DFT results

ruthenium (Ru) (#194), cleavage along a (0001) plane doped with Li at Ru sites, 3.95 Li per nm² or 1 per 4 primitive cells of the plane, neutral cell, cut between atomic planes 2.13 Å apart; PBEsol on rescaled r²SCAN geometries (remark: not checked against measurements); W<sub>sep</sub>(with Li) − W<sub>sep</sub>(pure) per Li atom for rigid cleavage: -1.23 eV; ideal cleavage strength (rigid separation, estimated at the opening where the r2SCAN stress peaks): 36.1 GPa; relative change in peak traction compared with the pure crystal, estimated at the r2SCAN peak opening: -14.3 %
cobalt (Co) (#194), cleavage along a (0001) plane doped with Li at Co sites, 4.78 Li per nm² or 1 per 4 primitive cells of the plane, neutral cell, cut between atomic planes 1.98 Å apart; RPBE on rescaled PBEsol geometries (remark: not checked against measurements); W<sub>sep</sub>(with Li) − W<sub>sep</sub>(pure) per Li atom for rigid cleavage: -0.41 eV; peak tensile stress in unrelaxed cleavage, approximated by the stress at PBEsol's peak-stress opening: 26.0 GPa; relative change in maximum cleavage stress compared with the pristine crystal, estimated at the PBEsol peak-stress separation: -10.0 %